{"compound": "Sr,W-codoped polar orthorhombic HfO2 (Pca2₁) with 3.12% Sr and 3.12% W on the cation sites", "system": "stress-free, one quasi-random Hf30SrWO64 cell, uniform polarization reversal with oxygen crossing the cation planes, through Pbcm", "method": "r2SCAN+rVV10", "mean travel of the anions relative to the cations [Å]": 0.697, "effective charge of an anion over its travel [e]": -2.04}
{"compound": "wz-Al0.75Sc0.25N with Si and compensating vacancies on 6.25% and 2.08% of the cation lattice sites, respectively", "system": "(0001) film at +1% biaxial strain, one quasi-random Al32Sc12Si3N48 cell, uniform polarization reversal through the layered hexagonal structure", "method": "r2SCAN+rVV10", "mean travel of the anions relative to the cations [Å]": 1.025, "effective charge of an anion over its travel [e]": -3.04}
{"compound": "polar orthorhombic (Pca21) ZrO2 with Sr on 3.12% of the cation sites and Nb on 6.25% of the cation sites", "system": "stress-free, one quasi-random Zr29Nb2SrO64 cell, uniform polarization reversal through the tetragonal structure", "method": "r2SCAN+rVV10", "mean travel of the anions relative to the cations [Å]": 0.576, "effective charge of an anion over its travel [e]": -1.98}
{"compound": "Ba,Mo-codoped polar orthorhombic HfO2 (Pca2₁) with 6.25% Ba and 6.25% Mo on the cation sites", "system": "stress-free, one quasi-random Hf28Ba2Mo2O64 cell, uniform polarization reversal with oxygen crossing the cation planes, through Pbcm", "method": "r2SCAN+rVV10", "mean travel of the anions relative to the cations [Å]": 0.737, "effective charge of an anion over its travel [e]": -2.03}
{"compound": "polar Pca2₁ phase of HfO2 doped with N on 3.12% of anion sites and compensated by vacancies on 1.56% of O sites", "system": "(001) film at 0% biaxial strain, Hf32O61N2 cell, uniform polarization reversal with the polar and spacer layers swapping roles", "method": "r2SCAN+rVV10", "mean travel of the anions relative to the cations [Å]": 0.554, "effective charge of an anion over its travel [e]": -1.98}
{"compound": "wurtzite Al0.75Sc0.25N with Ca on 4.17% of the cation sites and O on 4.17% of the anion sites", "system": "stress-free, one quasi-random Al34Sc12Ca2N46O2 cell, uniform polarization reversal through the layered hexagonal structure", "method": "r2SCAN+rVV10", "mean travel of the anions relative to the cations [Å]": 1.072, "effective charge of an anion over its travel [e]": -2.96}
{"compound": "polar orthorhombic (Pca21) ZrO2 with Zn on 3.12% of the cation sites and W on 3.12% of the cation sites", "system": "stress-free, one quasi-random Zr30ZnWO64 cell, uniform polarization reversal with oxygen crossing the cation planes, through Pbcm", "method": "r2SCAN+rVV10", "mean travel of the anions relative to the cations [Å]": 0.709, "effective charge of an anion over its travel [e]": -2.02}
{"compound": "wz-ZnO with Si and compensating vacancies on 2.08% and 2.08% of the cation lattice sites, respectively", "system": "stress-free, one quasi-random Zn46SiO48 cell, uniform polarization reversal through the layered hexagonal structure", "method": "r2SCAN+rVV10", "mean travel of the anions relative to the cations [Å]": 1.248, "effective charge of an anion over its travel [e]": -1.99}